DFT results

At the r2SCAN meta-GGA level, a Zn atom (bonded to 4 O; 3.46 Å from the defect) at interstitial H (charge +1; as a hydroxyl; nearest metals Zn at 2.5 Å, In at 2.6 Å, Zn at 2.6 Å, Zn at 2.6 Å and In at 3.0 Å) in a-InZnO (In:Zn = 1:2) (remark: not checked against measurements; a learned potential made the glass; includes a lasting rearrangement of the glass; without the cell's charged background, about 0.2 eV higher per unit of positive charge; with the core hole its sign may differ) shows an initial-state zinc 1s core-electron binding energy minus its mean value in the film without defects of 0.15 eV and an initial-state zinc 1s core-electron binding energy minus that of the same atom without the defect of -0.18 eV.